[LAK] YScN2 (P4/mmm): formation energy from the elements = -1.92 eV atom⁻¹
[LAK] Hf2ZrNbSi4 (Pmm2) (remark: doubtful: it includes the strain energy of another functional's geometry): formation energy from the elements = -0.36 eV atom⁻¹
[DFT (LDA)] BaAu2PAs (I4mm): formation energy from the elements = -0.53 eV atom⁻¹
[SCAN] ordered Si1.5Ge0.5C (P3m1) (remark: doubtful: it includes the strain energy of another functional's geometry): formation energy from the elements = 0.14 eV atom⁻¹